Crystal	System	Method	Remark	Result
Pca2₁ Hf0.75Zr0.25O2 with 12.5% Gd on cation sites, compensated by vacancies on 3.12% of O sites	stress-free, one quasi-random Hf21Zr7Gd4O62 cell	r2SCAN+rVV10	-	V per cation 34.23 Å³; d_polar, anion average, referenced to fluorite sites 0.242 Å
wurtzite GaN alloyed with In at 16.7% of the cation sites	(0001) film at +2% biaxial strain, one quasi-random Ga40In8N48 cell, lowest unconstrained path found for polarization reversal in 48 formula units	r2SCAN+rVV10	-	transition-state volume per cation 24.87 Å³; axial ratio c/a of the saddle-point configuration 1.597; calculated band gap (at the transition state) 1.53 eV
Pca2₁ Hf0.5Zr0.5O2 with 3.12% Zn on cation sites, compensated by vacancies on 1.56% of O sites	(111) film at +2% biaxial strain, one quasi-random Zr16Hf15ZnO63 cell, uniform polarization reversal with oxygen crossing the cation planes, through Pbcm	r2SCAN+rVV10	-	transition-state volume per cation 33.75 Å³; calculated band gap (at the transition state) 3.84 eV
zinc blende GaN with Zn on 25% of the cation sites and Ge on 25% of the cation sites	stress-free, one quasi-random Ga24Zn12Ge12N48 cell	r2SCAN+rVV10	-	V per cation 22.72 Å³
layered hexagonal (held flat) AlN with Mg on 16.7% of the cation sites and Ti on 16.7% of the cation sites	clamped to the wurtzite phase's (0001) plane at -1% biaxial strain, one quasi-random Al32Mg8Ti8N48 cell	r2SCAN+rVV10	-	V per cation 19.18 Å³; axial ratio 1.412; σ∥ (mean in-plane stress, tensile positive) -36.6 GPa
Mg and Hf co-doped wurtzite GaN (16.7% and 16.7% of cation sites, respectively)	(0001) film at +2% biaxial strain, one quasi-random Ga32Mg8Hf8N48 cell, lowest unconstrained path found for polarization reversal in 48 formula units	r2SCAN+rVV10	-	transition-state volume per cation 24.86 Å³; axial ratio c/a of the saddle-point configuration 1.535; calculated band gap (at the transition state) 1.91 eV
B1-phase AlN with Ca occupying 8.33% and Sn occupying 8.33% of cation sites	stress-free, one quasi-random Al40Ca4Sn4N48 cell	r2SCAN+rVV10	-	V per cation 18.13 Å³
polar orthorhombic (Pca21) HfO2 with Ti on 12.5% of the cation sites	(001) film at -2% biaxial strain, one quasi-random Hf28Ti4O64 cell, uniform polarization reversal with the polar and spacer layers swapping roles	r2SCAN+rVV10	-	transition-state volume per cation 31.67 Å³; calculated band gap (at the transition state) 3.41 eV
gadolinium-doped tetragonal ZrO2 (space group P42/nmc) with Gd on 12.5% of its cation sites and compensating vacancies on 3.12% of its O sites	clamped to the polar phase's (001) plane at +2% biaxial strain, in its own lowest orientation, one quasi-random Zr28Gd4O62 cell	r2SCAN+rVV10	the tetragonal cell is distorted, and is tetragonal only on average	V per cation 35.86 Å³; σ∥ (mean in-plane stress, tensile positive) 4.9 GPa
Pca2₁ ZrO2 with 6.25% La on cation sites, compensated by vacancies on 1.56% of O sites	(001) film at -1% biaxial strain, one quasi-random Zr30La2O63 cell, lowest unconstrained path found for polarization reversal in 32 formula units	r2SCAN+rVV10	-	transition-state volume per cation 34.20 Å³; calculated band gap (at the transition state) 3.98 eV
wurtzite ZnO with Co on 4.17% of the cation sites	stress-free, one quasi-random Zn46Co2O48 cell, lowest unconstrained path found for polarization reversal in 48 formula units	r2SCAN+rVV10	-	transition-state volume per cation 23.89 Å³; axial ratio c/a of the saddle-point configuration 1.602
layered hexagonal (held flat) GaN with Be on 4.17% of the cation sites and Ge on 4.17% of the cation sites	stress-free, one quasi-random Ga44Be2Ge2N48 cell	r2SCAN+rVV10	-	V per cation 21.99 Å³; axial ratio 1.446
wurtzite AlN with O on 6.25% of the anion sites and compensating vacancies on 2.08% of the cation sites	(0001) film at +2% biaxial strain, Al47N45O3 cell, lowest unconstrained path found for polarization reversal in 48 formula units	r2SCAN+rVV10	-	transition-state volume per cation 21.49 Å³; axial ratio c/a of the saddle-point configuration 1.564; calculated band gap (at the transition state) 3.90 eV
polar orthorhombic (Pca21) ZrO2 with Ba on 6.25% of the cation sites and Ta on 12.5% of the cation sites	stress-free, one quasi-random Zr26Ta4Ba2O64 cell, uniform polarization reversal through the tetragonal structure	r2SCAN+rVV10	-	transition-state volume per cation 34.82 Å³; calculated band gap (at the transition state) 3.80 eV
wurtzite ZnO alloyed with Be at 8.33% of the cation sites	(0001) film at +2% biaxial strain, one quasi-random Zn44Be4O48 cell, uniform polarization reversal through the layered hexagonal structure	r2SCAN+rVV10	-	transition-state volume per cation 21.55 Å³; axial ratio c/a of the saddle-point configuration 1.461; calculated band gap (at the transition state) 1.62 eV
Ge- and Ti-codoped o-Hf0.5Zr0.5O2 (Pca2₁), Ge at 3.12% and Ti at 3.12% of the cation sublattice	stress-free, one quasi-random Hf15Zr15GeTiO64 cell, uniform polarization reversal with the polar and spacer layers swapping roles	r2SCAN+rVV10	another path to the same state is lower	transition-state volume per cation 35.34 Å³; calculated band gap (at the transition state) 3.84 eV